Computed values

reaction MoO2Br2(g) + 3/2 Si2H6(g) → Mo(s) + SiBr2(g) + 2 SiO(g) + 9/2 H2(g) by ωB97M-V with measured sublimation enthalpies (remark: this method missed its lab check) → change in enthalpy on reaction, ΔH, at 298 K 1.05 eV
α-cristobalite SiO2(101) with 4.9 single silanols per nm², gain peak (mostly the antisymmetric C-H stretch of CH3 bonded to Ga) in the infrared difference spectrum (after less before, reacting groups only, field normal to the surface, 20 cm-1 line width) of the step O-H* + GaMe3 → O-GaMe2* + CH4, 1.6 nm² cell by r²SCAN+rVV10 (remark: such values missed their lab check in r2SCAN+rVV10; the product may have lower forms) → vibrational frequency in the harmonic approximation 3112 cm⁻¹
vacuum-separated ZrO2 (-101) slab containing 8 cation layers and constructed from the monoclinic structure (space group P21/c), 1 H2O(ads) per side per cell, cell area 35 Å² by one-shot HSE06 on r²SCAN+rVV10 orbitals and geometries (remark: not checked against measurements; sensitive to the arrangement of H; the k-mesh can miss a band edge) → ionisation energy I (mean of top and bottom faces) 7.74 eV, EA (average of both surfaces) 2.27 eV, computed electronic band gap (counting any surface states) 5.5 eV
solid Sn(C6H11)3Cl (C6H11 has SMILES [CH-]1CCCCC1), P21/c phase, molecular solid, 4 formula units in each primitive cell by r²SCAN+rVV10//rev-vdW-DF2 (remark: the same calculation in rev-vdW-DF2 missed its lab check on differences between like compounds; the crystal's structure is less sure, from a coarse mesh) → sublimation energy at 0 K without ZPE 144.6 kJ/mol, ΔH_sub(298 K) estimated as ΔE_static − 2RT 139.7 kJ/mol
ZrO2:Al,Ta (6.25 and 6.25 cat%, respectively) in the monoclinic P21/c phase, epitaxially strained to the (001) plane of the polar phase at -2% biaxial strain, in its own lowest-energy orientation, single Zr28Al2Ta2O64 SQS by r²SCAN+rVV10 → ρ 6.162 g cm⁻³, ω_eff of the polar phonons 361 cm⁻¹
monoclinic (P21/c) ZrO2 with Sn on 37.5% of the cation sites, stress-free, one quasi-random Zr20Sn12O64 cell by r²SCAN+rVV10 (remark: the monoclinic phase is strongly distorted) → unit-cell angle β 95.4 deg, cell volume per cation 35.39 Å³
gaseous W(NMe2)⁻, quintet, anion of: (dimethylamido)tungsten by ωB97X-D3(BJ) → zero-point energy E_ZP 2.175 eV
breakup of surface-bound SiF2CH3 into surface-bound SiFCH3 and F fragments on (021)-oriented, Si-terminated C49 TiSi2 (crystal axes chosen so that a < c < b) by r²SCAN+rVV10//rev-vdW-DF2 (remark: not checked against measurements) → ΔE of reaction with adsorbates at infinite separation 0.09 eV